Simulation summary

shorted capacitor of wurtzite Al0.67Sc0.33N (0001) on Pt(111) and under Ti(0001), 8 cation planes thick, ordered alloy with zigzag chains of the rarer cation, fcc Pt and hcp Ti strained to fit the film, single domain by PBEsol on r²SCAN+rVV10 geometries (remark: not checked against measurements; an electrode reconstructed; an interface reacted; such voltages were far off in lab checks, mostly with the wrong sign) => built-in voltage (top electron barrier minus bottom, at zero displacement field) -0.82 V
ferroelectric o-phase (Pca21) Hf₀.₅Zr₀.₅O₂ (001) layer between two grounded W (110) contacts, 8 cation planes thick, ordered alloy, bcc W strained to fit the film, abrupt single-domain model, polarization counted from cubic fluorite, with W in place of all the outermost cations and 1 O added for each outermost cation at its top interface by TASK on r²SCAN+rVV10 geometries (remark: not checked against measurements; such voltages were far off in lab checks, mostly with the wrong sign) => built-in voltage (top electron barrier minus bottom, at zero displacement field) 0.33 V
ferroelectric o-phase (Pca21) HfO₂ (111) layer between two grounded Ru (0001) contacts, 6 cation planes thick, hcp Ru strained to fit the film, abrupt single-domain model, polarization counted from cubic fluorite, with 1 O added for each outermost cation at its top interface by LDA on r²SCAN+rVV10 geometries (remark: not checked against measurements; such voltages were far off in lab checks, mostly with the wrong sign) => built-in voltage (top electron barrier minus bottom, at zero displacement field) 0.63 V
ferroelectric o-phase (Pca21) ZrO₂ (001) layer between two grounded Mo (110) contacts, 8 cation planes thick, bcc Mo strained to fit the film, abrupt single-domain model, polarization counted from cubic fluorite, with 1/2 H added for each outermost cation at its top interface by LDA on r²SCAN+rVV10 geometries (remark: not checked against measurements; such voltages were far off in lab checks, mostly with the wrong sign) => built-in voltage (top electron barrier minus bottom, at zero displacement field) 0.03 V
ferroelectric orthorhombic (Pca2_1) Hf₀.₅Zr₀.₅O₂(001) sandwiched between short-circuited Si-terminated CoSi₂(001) electrodes, 8 cation planes thick, ordered alloy, fluorite-type CoSi2 strained to fit the film, abrupt single-domain model, polarization counted from cubic fluorite, with 1/2 H added for each outermost cation at its top interface by r²SCAN+rVV10 (remark: not checked against measurements; the electrode is strained by up to 5.1%; such voltages were far off in lab checks, mostly with the wrong sign) => built-in voltage (top electron barrier minus bottom, at zero displacement field) -0.32 V
polar Pca2_1 Hf₀.₅Zr₀.₅O₂(001) slab between the O faces of two RuO₂(100) electrodes shorted together, 8 cation planes thick, ordered alloy, rutile RuO2 strained to fit the film, abrupt single-domain model, polarization counted from cubic fluorite, with 1/2 O added for each outermost cation at its top interface by PBEsol on r²SCAN+rVV10 geometries (remark: not checked against measurements; sensitive to spin; such voltages were far off in lab checks, mostly with the wrong sign) => built-in voltage (top electron barrier minus bottom, at zero displacement field) 1.33 V
ferroelectric o-phase (Pca21) Hf₀.₅Zr₀.₅O₂ (001) layer between two grounded Mo (110) contacts, t = 8 cation layers, cation-ordered, Mo (bcc) strained to lattice-match the film, abrupt monodomain model, P = 0 for cubic fluorite, 1/2 excess N per outermost cation site at the upper interface by PBEsol on r²SCAN+rVV10 geometries (remark: not checked against measurements; such voltages were far off in lab checks, mostly with the wrong sign) => built-in voltage (top electron barrier minus bottom, at zero displacement field) -0.01 V
zero-bias junction of w-Al₀.₆₇Sc₀.₃₃N(0001) with Ti-terminated TiN(111) on both sides, 8 cation planes thick, ordered alloy with zigzag chains of the rarer cation, rock-salt TiN strained to fit the film, abrupt single-domain model, with Ta in place of the metal of the electrode's first plane at its top interface by LDA on r²SCAN+rVV10 geometries (remark: not checked against measurements; the electrode is strained by up to 5.6%; an electrode reconstructed; such voltages were far off in lab checks, mostly with the wrong sign) => built-in voltage (top electron barrier minus bottom, at zero displacement field) -0.04 V
polar Pca2_1 Hf₀.₅Zr₀.₅O₂(001) slab between the Ti faces of two TiN(111) electrodes shorted together, 8 cation planes thick, ordered alloy, rock-salt TiN strained to fit the film, abrupt single-domain model, polarization counted from cubic fluorite, with 1/2 O removed and 1/2 F added for each outermost cation at its top interface by TASK on r²SCAN+rVV10 geometries (remark: not checked against measurements; such voltages were far off in lab checks, mostly with the wrong sign) => built-in voltage (top electron barrier minus bottom, at zero displacement field) 0.22 V
short-circuited Pt/o-Hf₀.₅Zr₀.₅O₂/Pt heterostructure (polar Pca2_1 phase, all layers (111)-oriented), 6 cation planes thick, ordered alloy, fcc Pt strained to fit the film, abrupt single-domain model, polarization counted from cubic fluorite, with 1 O added for each outermost cation at its top interface by PBEsol on r²SCAN+rVV10 geometries (remark: not checked against measurements; an electrode reconstructed; such voltages were far off in lab checks, mostly with the wrong sign) => built-in voltage (top electron barrier minus bottom, at zero displacement field) 0.60 V
polar tetragonal (P4mm) PbTiO₃(001) slab between the (001) faces of two short-circuited aluminum electrodes, 16 cation planes thick, ending in TiO₂ below and PbO above, fcc Al strained to fit the film, abrupt single-domain model by r²SCAN+rVV10 (remark: not checked against measurements; carriers spilled into the film in r2SCAN+rVV10, so barriers and fields reflect a pinned band edge, not the interface; an electrode reconstructed; sensitive to the k-mesh; such voltages were far off in lab checks, mostly with the wrong sign) => built-in voltage (top electron barrier minus bottom, at zero displacement field) 0.68 V
ferroelectric o-phase (Pca21) ZrO₂ (111) layer between two grounded Ru (0001) contacts, 6 cation planes thick, hcp Ru strained to fit the film, abrupt single-domain model, polarization counted from cubic fluorite, with 1/2 O removed and 1/2 N added for each outermost cation at its top interface by PBEsol on r²SCAN+rVV10 geometries (remark: not checked against measurements; such voltages were far off in lab checks, mostly with the wrong sign) => built-in voltage (top electron barrier minus bottom, at zero displacement field) -0.18 V
shorted capacitor of polar (Pca21) Hf0.5Zr0.5O2 (001) on Ti-ended TiN(111) and under Nb-ended NbN(111), 8 cation planes thick, ordered alloy, rock-salt TiN and rock-salt NbN strained to fit the film, abrupt single-domain model, polarization counted from cubic fluorite by PBEsol on r²SCAN+rVV10 geometries (remark: not checked against measurements; an electrode reconstructed; a band edge may be pinned at the Fermi level; electrons in the film probably pin an interface's barrier; such voltages were far off in lab checks, mostly with the wrong sign) => built-in voltage (top electron barrier minus bottom, at zero displacement field) 0.05 V
a shorted capacitor of polar (Pca21) ZrO2 (001) between W(110) electrodes, 8 cation planes thick, bcc W strained to fit the film, abrupt single-domain model, polarization counted from cubic fluorite, with 1/2 O removed and 1/2 F added for each outermost cation at its top interface by r²SCAN+rVV10 (remark: not checked against measurements; such voltages were far off in lab checks, mostly with the wrong sign) => built-in voltage (top electron barrier minus bottom, at zero displacement field) -0.26 V
RuAl(110)/Pca2_1-Hf₀.₅Zr₀.₅O₂(001)/RuAl(110) heterostructure under short-circuit boundary conditions, 8 cation planes thick, ordered alloy, CsCl-type RuAl strained to fit the film, abrupt single-domain model, polarization counted from cubic fluorite, with 1 O added for each outermost cation at its top interface by LDA on r²SCAN+rVV10 geometries (remark: not checked against measurements; an electrode reconstructed; such voltages were far off in lab checks, mostly with the wrong sign) => built-in voltage (top electron barrier minus bottom, at zero displacement field) -0.05 V
a shorted capacitor of polar (Pca21) HfO2 (001) between W(110) electrodes, 8 cation planes thick, bcc W strained to fit the film, abrupt single-domain model, polarization counted from cubic fluorite, with 1 O added for each outermost cation at its top interface by r²SCAN+rVV10 (remark: not checked against measurements; such voltages were far off in lab checks, mostly with the wrong sign) => built-in voltage (top electron barrier minus bottom, at zero displacement field) -0.09 V